DFT results

Task: estimate the r2SCAN+rVV10 result for amorphous silicon aluminum oxynitride (Si0.91Al0.09O0.387N1.046) (remark: a learned potential made the glass).
Answer: volumetric mass density 2.961 g/cm³, Young's modulus 217 GPa, mean cation coordination number 4.00, average bond distance 1.729 Å and ΔE_form -1.52 eV atom⁻¹

Q: What does r2SCAN+rVV10 give for a-Si0.54La0.34P0.12O1.89 (remark: a learned potential made the glass)?
A: The volumetric mass density is 3.860 g/cm³, the Young's modulus is 67.7 GPa, the mean cation coordination number is 5.12, the average bond distance is 2.054 Å and the ΔE_form is -3.21 eV atom⁻¹.

Task: estimate the r2SCAN+rVV10 result for a-Si0.55Y0.4B0.05O1.78 (remark: a learned potential made the glass).
Answer: volumetric mass density 3.538 g/cm³, Young's modulus 84.4 GPa, mean cation coordination number 4.93, average bond distance 1.974 Å and ΔE_form -3.31 eV atom⁻¹

Q: What does a learned potential give for a-Te0.344Ge0.31As0.27Se0.076?
A: The volumetric mass density is 5.019 g/cm³, the atomic number density is 32.62 atoms/nm³ and the ⟨CN⟩ is 2.96.

Q: What does r2SCAN+rVV10 give for amorphous silicon zirconium oxynitride (Si0.75Zr0.25O0.633N0.911) (remark: a learned potential made the glass)?
A: The volumetric mass density is 3.524 g/cm³, the Young's modulus is 151 GPa, the mean cation coordination number is 4.41, the average bond distance is 1.851 Å and the ΔE_form is -1.92 eV atom⁻¹.

Task: estimate the r2SCAN+rVV10 result for a-Sn0.51In0.23Hf0.17Zn0.09O1.8 (remark: a learned potential made the glass).
Answer: volumetric mass density 7.036 g/cm³, Young's modulus 121 GPa, mean cation coordination number 5.73, average bond distance 2.090 Å and ΔE_form -2.09 eV atom⁻¹

Q: What does r2SCAN+rVV10 give for a-Si0.91La0.09Ox (remark: a learned potential made the glass)?
A: The volumetric mass density is 2.672 g/cm³, the Young's modulus is 69.0 GPa, the mean cation coordination number is 4.15, the average bond distance is 1.725 Å and the ΔE_form is -3.02 eV atom⁻¹.

Q: What does r2SCAN+rVV10 give for a-Ta0.78Hf0.13Si0.09Ox (remark: a learned potential made the glass)?
A: The volumetric mass density is 7.049 g/cm³, the Young's modulus is 87.7 GPa, the mean cation coordination number is 5.47, the average bond distance is 1.948 Å and the ΔE_form is -3.09 eV atom⁻¹.

Q: What does a learned potential give for a-As0.47Se0.415Si0.115?
A: The volumetric mass density is 3.889 g/cm³, the atomic number density is 32.88 atoms/nm³ and the ⟨CN⟩ is 2.704.

Q: What does r2SCAN+rVV10 give for amorphous Zr78La22 oxide (remark: a learned potential made the glass)?
A: The volumetric mass density is 5.747 g/cm³, the Young's modulus is 119 GPa, the mean cation coordination number is 6.70, the average bond distance is 2.226 Å and the ΔE_form is -3.70 eV atom⁻¹.

Task: estimate the r2SCAN+rVV10 result for a-Ta0.77Ti0.17Hf0.06Ox (remark: a learned potential made the glass).
Answer: volumetric mass density 7.019 g/cm³, Young's modulus 90.4 GPa, mean cation coordination number 5.58, average bond distance 1.958 Å and ΔE_form -3.10 eV atom⁻¹

Q: What does r2SCAN+rVV10 give for a-Zn22Si12.2Sn6.5O59.3 (remark: a learned potential made the glass)?
A: The volumetric mass density is 4.664 g/cm³, the Young's modulus is 90.3 GPa, the mean cation coordination number is 4.45, the average bond distance is 1.908 Å and the ΔE_form is -2.10 eV atom⁻¹.

Task: estimate the r2SCAN+rVV10 result for amorphous As39Sb30S31 (remark: a learned potential made the glass).
Answer: volumetric mass density 4.538 g/cm³, Young's modulus 22.7 GPa, CN_avg 2.75, average bond distance 2.537 Å and ΔE_form -0.0130 eV atom⁻¹

Q: What does r2SCAN+rVV10 give for a-S0.41Sb0.31Ge0.18Se0.1 (remark: a learned potential made the glass)?
A: The volumetric mass density is 4.254 g/cm³, the Young's modulus is 22.9 GPa, the CN_avg is 2.70, the average bond distance is 2.485 Å and the ΔE_form is -0.160 eV atom⁻¹.

Task: estimate the r2SCAN+rVV10 result for a-Hf0.66Y0.21Si0.13O1.9 (remark: a learned potential made the glass).
Answer: volumetric mass density 7.763 g/cm³, Young's modulus 129 GPa, mean cation coordination number 6.18, average bond distance 2.117 Å and ΔE_form -3.67 eV atom⁻¹

Q: What does r2SCAN+rVV10 give for a-Hf0.93Al0.07Ox (remark: a learned potential made the glass)?
A: The volumetric mass density is 9.236 g/cm³, the Young's modulus is 157 GPa, the mean cation coordination number is 6.40, the average bond distance is 2.098 Å and the ΔE_form is -3.70 eV atom⁻¹.